Calculated properties

We ran hybrid DFT (HSE06) on a Ga atom (bonded to 3 N at 1.86 to 1.87 Å; 2.4 Å from the defect's centre; 6.0 Å into the GaN from the interface at the Ga face (0001) of GaN) at an N vacancy (charge +3; 6.2 Å into the GaN from the interface at the N face (000-1) of GaN) in a stack of fully strained Al0.25Ga0.75N on (0001) GaN (remark: one small model of the interface; the alloy is an ordered stand-in) and found that its intrinsic-atomic-orbital (IAO) charge of Ga (ground state) is 0.89 e.
When a Ga atom (bonded to 3 N at 1.99 to 2.00 Å; 0.0 Å from the defect's centre; 0.7 Å into the GaN from the interface at the Ga face (0001) of GaN) at a Ga dangling bond (backed by three N) (charge 0; spin moment 1 μB; 0.7 Å into the GaN from the interface at the Ga face (0001) of GaN) in a stack of HfO2 on (0001) GaN is calculated with hybrid DFT (HSE06) (remark: one small model of the interface), the intrinsic-atomic-orbital (IAO) charge of Ga (ground state) is 0.58 e.
When a Ga atom (bonded to 3 O at 1.85 to 1.97 Å and 1 Zn at 2.48 Å; 1.4 Å from the defect's centre; 1.1 Å into the amorphous In3GaZn2O8 from the interface) at an O vacancy (charge 0; 0.5 Å into the amorphous In3GaZn2O8 from the interface) in a stack of bilayer of a-HfO2 on top of a-In3GaZn2O8 is calculated with hybrid DFT (HSE06) (remark: one small model of the interface), the intrinsic-atomic-orbital (IAO) charge of Ga (ground state) is 0.30 e.
We ran hybrid DFT (HSE06) on a Ga atom (bonded to 3 N at 1.98 to 2.02 Å; 3.0 Å from the defect's centre; 0.6 Å into the GaN from the interface at the Ga face (0001) of GaN) at an O vacancy with added F (charge 0; spin moment 1 μB; 1.0 Å into the amorphous SiO2 from the interface at the Ga face (0001) of GaN) in a stack of SiO2/GaN (polar faces) (remark: one small model of the interface) and found that its intrinsic-atomic-orbital (IAO) charge of Ga (ground state) is 0.59 e.
We ran hybrid DFT (HSE06) on a Ga atom (bonded to 3 N at 1.94 to 1.97 Å; 1.9 Å from the defect's centre; 4.0 Å into the GaN from the interface at the N face (000-1) of GaN) at an N vacancy (charge +1; 3.3 Å into the GaN from the interface at the N face (000-1) of GaN) in a stack of Si3N4/GaN (polar faces) (remark: one small model of the interface) and found that its intrinsic-atomic-orbital (IAO) charge of Ga (ground state) is 0.62 e.
We ran hybrid DFT (HSE06) on a Ga atom (bonded to 4 N at 1.92 to 1.97 Å; 3.7 Å from the defect's centre; 4.1 Å into the Al0.25Ga0.75N from the interface at the N face (000-1) of Al0.25Ga0.75N) at interstitial H (charge -1; 4.8 Å into the Al0.25Ga0.75N from the interface at the N face (000-1) of Al0.25Ga0.75N) in a stack of Al2O3 on Al0.25Ga0.75N(0001) (remark: one small model of the interface; the glass has partly ordered) and found that its intrinsic-atomic-orbital (IAO) charge of Ga (ground state) is 0.85 e.